DFT results

α-cristobalite SiO2(101) with 4.9 single silanols per nm², reaction O-InCl2* + Sb(SiMe3)3 → O-InCl(Sb(SiMe3)2)* + SiMe3Cl (ligand swap with a co-reactant; following O-H* + InCl3 → O-InCl2* + HCl; the grafted In is bonded to one O and one OH of the surface), 1.63 nm² cell
functional: transition-state theory on rev-vdW-DF2//r2SCAN+rVV10
remark: not checked against measurements
log10 k (s⁻¹) for barrier crossing from the adsorbed state, 100 °C: -1.1
log10 k (s⁻¹) for barrier crossing from the adsorbed state, 200 °C: 1.8
log10 k (s⁻¹) for barrier crossing from the adsorbed state, 300 °C: 3.6
log10 k (s⁻¹) for barrier crossing from the adsorbed state, 400 °C: 4.9

β-Si3N4(0001) with 6.0 NH2 and 6.0 NH per nm², reaction Fe(CO)5 → Fe(CO)4* + CO (neutral ligand's displacement), 1.50 nm² cell
functional: transition-state theory on ωB97M-V//r2SCAN+rVV10
remark: not checked against measurements
log10 k (s⁻¹) for barrier crossing from the adsorbed state, 300 °C: -1.0
log10 k (s⁻¹) for barrier crossing from the adsorbed state, 400 °C: 1.1

H-terminated Ge(111) (one H per surface Ge atom), etch step (*Ge)2GeF2 + HF(g) + H2O(g) → (*Ge)GeF3 + *GeH + H2O(g) (HF breaking the Ge-Ge back bond, with H2O as the proton's relay; once the site has reacted with 1 HF), 1.25 nm² supercell
functional: transition-state theory on HSE06-D3(BJ)//r2SCAN+rVV10
remark: r2SCAN+rVV10 missed its lab check on barriers; a lower path may exist
log₁₀ of the surface reaction rate constant k (s⁻¹) from the adsorbed state at 25 °C: -23.3
log₁₀ of the surface reaction rate constant k (s⁻¹) from the adsorbed state at 250 °C: -8.4
log₁₀ of the surface reaction rate constant k (s⁻¹) from the adsorbed state at 600 °C: -0.5

otherwise adsorbate-free Si(001)-2×1 at +1.5% in-plane strain, reaction SiH2Cl* → SiH2* + Cl* (decomposition of an adsorbed fragment; the group's Cl moves to a surface Si atom that is three or more bonds from its site, and its Si atom bonds to a surface Si atom that is two bonds from its site) at the two atoms of one dimer (Si-SiH2Cl and Si-Cl), surface cell area 2.44 nm²
functional: transition-state theory on HSE06-D3(BJ)//r2SCAN+rVV10
remark: r2SCAN+rVV10 missed its lab check on barriers; a state with two lone dangling bonds may have a lower, spin-polarized form; the reference surface relaxed to a lower form
log10 of the rate constant in s⁻¹ at 400 °C: 6.9
log10 of the rate constant in s⁻¹ at 600 °C: 8.1
log10 of the rate constant in s⁻¹ at 800 °C: 8.8
log10 of the rate constant in s⁻¹ at 1000 °C: 9.3